Q: What does DFT (r2SCAN) give for BaMn2GeAs in I4mm?
A: The volume is 23 Å³ per atom.

Task: estimate the DFT (r2SCAN) result for MgOs2O6 in P42/mnm.
Answer: volume 11 Å³ per atom